DFT results

With DFT-PBE, we obtain for KIn2CP [P4mm] a V/N of 26.3 Å^3/atom.
Calculations on vacancy-ordered double perovskite Rb₂SnBr₆ [Fm3̄m] with DFT-PBE yield a computed E_gap of 1.04 eV.
With DFT-PBE, we obtain for trigonal ordered Ga₀.₅Al₀.₅N [P3m1] (-3% biaxial strain parallel to (0001), zero out-of-plane strain) a mean distance to the closest neighbouring atom of 1.888 Å, a minimum first-shell distance around Ga of 1.907 Å and a maximum first-shell bond length around gallium of 1.955 Å.
Calculations on monoclinic Pd₂PtCo₃O₆ [C2/m] (10 GPa) with PW91 yield a density of states N(E) averaged over approximately EF ± 0.4 eV of 0.316 states/eV per atom.
Calculations on orthorhombic ordered Sn₀.₂₅Ge₀.₇₅O₂ [Immm] (+1.6% uniaxial strain parallel to [010]) with GLLB-SC yield a direction-averaged hole mass mh (harmonic mean) of 1.561 m_e.
Calculations on tetragonal AuGaTe₂ [P4/nmm] with DFT-PBE yield a lattice parameter a of 4.135 Å, a unit-cell parameter c of 11.67 Å, a crystal density of 8.687 g/cm^3 and a mean distance to the closest neighbouring atom of 2.888 Å.
With DFT-PBE, we obtain for Cu2InAlO4 [Imm2] a computed Eg^dir of 0.994 eV.
Calculations on tetragonal Fe₇CoPdNi₅ [P4mm] (-1.5% biaxial strain parallel to (001), zero out-of-plane strain) with MACE-MPA-0 (machine-learned potential) yield a strain energy per atom of 6.122 meV per atom and an average in-plane normal stress (+ tensile, − compressive) of -5.753 GPa.
With HSE06@PBE, we obtain for hexagonal ordered Hg₀.₅Cd₀.₅S [P6₃mc] a computed E_gap of 1.12 eV.
With DFT-PBEsol, we obtain for monoclinic Ta₂WC₃ [C2/m] (-1.2% uniaxial strain parallel to [010]) a lattice parameter a of 13.60 Å, a unit-cell edge length b of 3.083 Å, a unit-cell parameter c of 6.257 Å, a crystal density of 15.13 g/cm^3, a mean distance to the closest neighbouring atom of 2.190 Å and a minimum first-shell distance around Ta of 2.196 Å.
Calculations on monoclinic HfSnS₄ [P2/m] (biaxially strained by +3% in the (100) plane) with r2SCAN+rVV10 yield a lowest optical phonon frequency at Γ (imaginary shown as negative) of 48.12 cm⁻¹.
With DFT (r2SCAN), we obtain for In2GaAsSb2 [Imm2] a V/N of 30.7 Å^3/atom.